| formula | symmetry | theory | mean Bader charge on palladium atoms [e] | mean Bader charge on platinum atoms [e] | mean Bader charge on copper atoms [e] |
|---|---|---|---|---|---|
| PdPt3Cu6 | P21/m | r2SCAN meta-GGA | -0.32 | -0.47 | 0.29 |